Computed values

- ordered Hf0.5Zr0.5O2 (Pc), (Si_Hf–Ta_Hf) defect complex, polar orthorhombic phase, Hf and Zr in alternate (001) planes, charge 0, spin 1/2, about C1 symmetry, nucleus: Zr with 7 O at 2.06 to 2.26 Å, 3.35 Å from the atom with the most spin: DFT-HSE06 (remark: hardly checked against measurements for such a metal; this charge is never the stable one; the isotropic part is numerically unsure by about 3 MHz; the isotropic part lacks core polarization) principal ⁹¹Zr hyperfine value (smallest in size) -6.86 MHz, principal ⁹¹Zr hyperfine value (middle in size) -8.31 MHz, principal ⁹¹Zr hyperfine value (largest in size) -9.89 MHz
- monoclinic ZrO2, (Cl_O–F_i) defect complex, charge -1, spin 1/2, on the O site with 3 Zr at a mean 2.09 Å, about C1 symmetry, nucleus: Zr with 7 O at 2.05 to 2.28 Å, 5.63 Å from the atom with the most spin: DFT-HSE06 (remark: hardly checked against measurements for such a metal; much of the isotropic part may be the PAW potential's error; the isotropic part is numerically unsure by about 3 MHz; the orbital term is left out, and may be large; the isotropic part lacks core polarization) principal ⁹¹Zr hyperfine value (smallest in size) -3.80 MHz, principal ⁹¹Zr hyperfine value (middle in size) -4.32 MHz, principal ⁹¹Zr hyperfine value (largest in size) -4.55 MHz